DFT results

Within r2SCAN, the (0001) surface of CoFe6Ge [R3m] is found to have a surface energy σ of 2.08 J m-2.